Calculated properties

[r2SCAN+rVV10] Tl2SrCaBr6 (R3): average atomic basin volume of thallium from Bader analysis = 35.3 Å^3, average atomic basin volume of strontium from Bader analysis = 19.3 Å^3, average atomic basin volume of calcium from Bader analysis = 13.7 Å^3, average atomic basin volume of bromine from Bader analysis = 42.4 Å^3